Computed values

Crystal & Space group & Case & Theory & Remark & Result & experiment \\
\hline
SrPt$_{2}$Al$_{3}$ & C2/m, monoclinic & - & r²SCAN & - & ΔE$_{f}$ -0.97 eV/atom & - \\
InAsTe3 & P21/m & - & HSE & - & calculated direct gap E$_{g}$^dir 0.33 eV; calculated band-gap energy (incl. SOC) 0.32 eV; crystallographic density D$_{x}$ 4.98 g/cm3; energy relative to competing phases 85 meV/atom & - \\
Cr$_{2}$Si$_{2}$O$_{7}$ & C2/m, monoclinic & (110) facet & r²SCAN & - & IP 6.25 eV & - \\
Ti7Sn16GeO32 & I222 & - & r2SCANh & - & calculated band-gap energy (incl. SOC) 1.91 eV; crystallographic density D$_{x}$ 5.50 g/cm3; energy relative to competing phases 46 meV/atom & - \\
monoclinic InVO$_{4}$ & C2/m, monoclinic & - & HSE & - & ΔE$_{f}$ -2.11 eV/atom & - \\
GaHf$_{23}$N$_{12}$ & Pmm2, orthorhombic & - & GGA-PBEsol & - & magnetic moment per atom 0.00 μ_B/atom & - \\
Ca$_{7}$Ru$_{16}$SiO$_{48}$ & Cm, monoclinic & - & r²SCAN & - & atomic volume 12.6 Å³ per atom & - \\
scheelite-type YVO4 & I41/a & interstitial B & r²SCAN & - & lattice volume expansion due to a single boron interstitial 7.2 Å^3; change in the cell's net magnetic moment due to a single boron interstitial 3 Bohr magnetons & - \\
ZnNi$_{15}$Si$_{8}$O$_{32}$ & C2/m, monoclinic & - & r2SCAN+U & - & crystallographic density D$_{x}$ 5.33 g/cm3; energy relative to competing phases 6 meV/atom & - \\
Ti$_{2}$AlN MAX phase & - & (10$\bar{1}$0) facet & r²SCAN & - & DFT-r2SCAN adsorption energy of atomic chlorine -2.302 eV & - \\
Fe$_{3}$Pd$_{4}$Cu & P4/mmm, tetragonal & - & r²SCAN & - & maximum atomic magnetic moment μ$_{max}$ 3.31 Bohr magnetons; μ$_{0M}$ 1.15 T; magnitude of the spin polarisation of the Fermi-level density of states 58 %; lowest energy among non-FM spin configurations, referenced to FM 5 meV per magnetic atom & - \\
La3Pd4Zn4 & Immm & neutral Zn vacancy & r²SCAN & - & change in net spin moment caused by a single vacancy 0.00 Bohr magnetons & - \\
Nb$_{2}$RuB$_{2}$ & P4/mnc, tetragonal & Fe$_\text{i}$ center & r²SCAN & - & change in the cell's net magnetic moment due to a single iron interstitial 0.00 Bohr magnetons & - \\
langasite-type Sr$_{3}$Ga$_{3}$NbSi$_{2}$O$_{14}$ & - & - & r²SCAN & - & crystallographic density D$_{x}$ 4.63 g/cm3; energy relative to competing phases -15 meV/atom; crystal binding energy relative to isolated atoms 5.91 eV/atom & density 4.65 g/cm³ (langasite type, single crystal, 298 K) \\
HfRh$_{3}$Ge$_{2}$ & P6$_{3}$/mmc, hexagonal & (0001) facet & r²SCAN & - & WF 4.74 eV & - \\
Ga2Ge2O7 & P21/c & - & DD-r2SCANH with spin-orbit coupling & - & E$_{g}$^dir − E$_{g}$ (DD-r2SCANH) 0.00 eV & - \\
TaAl$_{3}$ & C2/m, monoclinic & - & r²SCAN & - & ΔE$_{f}$ -0.02 eV/atom & TaAl3 (I4/mmm): formation enthalpy -26.1 kcal/mol (298 K) \\
MgBeSi$_{2}$P$_{4}$ & I$\bar{4}$, tetragonal & - & r²SCAN & - & crystallographic density D$_{x}$ 2.36 g/cm3; energy relative to competing phases 52 meV/atom; crystal binding energy relative to isolated atoms 3.99 eV/atom & - \\
Na$_{2}$Ti$_{6}$O$_{13}$ & C2/m, monoclinic & - & the study of doping limits (r2SCAN, against HSE06's band edges) & - & n-type Fermi-level limit below E$_{C}$ 0.27 eV; p-type doping limit above the VBM 2.12 eV & - \\
NaNpO$_{4}$ & Cmmm, orthorhombic & - & r²SCAN & - & elongation of the equilibrium crystal habit 1.14; flatness of the crystal's equilibrium form 1.98; fraction of the Wulff shape covered by the predominant {hkl} family 47 %; surface energy weighted by Wulff facet area fractions 0.356 J/m²; formation energy of a 5 nm nanoparticle -2.493 eV/atom; sphericity of the equilibrium crystal shape 0.83 & - \\
TiW$_{2}$O$_{8}$ & C2/c, monoclinic & - & a search for surface states (r2SCAN) & - & calculated surface electronic gap from a semilocal exchange-correlation functional 2.83 eV & - \\
Nb$_{6}$GeSb & Pm$\bar{3}$, cubic & - & r²SCAN & - & magnetic moment per atom 0.00 μ_B/atom & - \\
Mg$_{5}$Ag$_{3}$ & I4/mcm, tetragonal & neutral V$_\text{Mg}$ center, Mg-rich & r²SCAN & - & formation energy E$_{f}$ 0.69 eV & - \\
BiNiO$_{4}$ & I4$_{1}$md, tetragonal & (111) facet & r2SCAN+U+rVV10 & may be polar & surface energy γ 1.18 J/m² & - \\
La$_{6}$CoPd$_{2}$ & P2$_{1}$/c, monoclinic & - & r²SCAN & the magnetic order is undecided & maximum atomic magnetic moment μ$_{max}$ 0.13 Bohr magnetons; μ$_{0M}$ 0.05 T; magnitude of the spin polarisation of the Fermi-level density of states 11 % & - \\
Y12Bi3PO28 & C2/m & (101) surface & r²SCAN & - & surface energy γ 1.02 J/m² & - \\
AlSb$_{2}$Te$_{2}$Cl$_{4}$ & P$\bar{1}$, triclinic & (10$\bar{1}$) facet & the study of adsorption in HSE06 (starting from r2SCAN+rVV10's structures) & - & CO adsorption energy (HSE06) -0.16 eV & - \\
Na$_{3}$AlAs$_{2}$ & Ibam, orthorhombic & (010) facet & r²SCAN & on (010), C next to Na, H to As & r2SCAN dissociative adsorption energy of CH$_{4}$ (adjacent fragments) 1.73 eV & - \\
Li4PdSn & P3m1 & - & r²SCAN & - & crystallographic density D$_{x}$ 4.25 g/cm3; energy relative to competing phases 46 meV/atom; crystal binding energy relative to isolated atoms 2.68 eV/atom; DOS at the Fermi level 0.33 per eV per atom & - \\
Cu2GeTeS2 & Imm2 & - & r2SCANh & - & calculated direct gap E$_{g}$^dir 1.15 eV; calculated band-gap energy (incl. SOC) 0.94 eV; crystallographic density D$_{x}$ 5.20 g/cm3; energy relative to competing phases 11 meV/atom & - \\
BaGd$_{2}$MgO$_{5}$ & P4/mbm, tetragonal & - & r²SCAN & - & maximum atomic magnetic moment μ$_{max}$ 6.85 Bohr magnetons; μ$_{0M}$ 0.00 T; lowest energy among non-FM spin configurations, referenced to FM -3 meV per magnetic atom & - \\
CsBiO2 & C2/c & - & DD-RSH-CAM with spin-orbit coupling & - & calculated smallest vertical gap relative to the band gap E$_{g}$, both from DD-RSH-CAM 0.01 eV & - \\